We ran r2SCAN+rVV10 on the band of the Si-B stretch of BH2 bonded to two Si (one mode per cell) at the reacting site after the step BH3(g) → BH2* + H* (at neighbouring atoms of two dimers in one row (bare Si and bare Si)) on otherwise H-covered Si(001)-2×1 (2.4 nm² cell) (remark: the product may have lower forms) and found that its average bond length for the stretching mode is 1.922 Å and its axial component of the bond's Cartesian interatomic force constant is 14.5 eV/Å².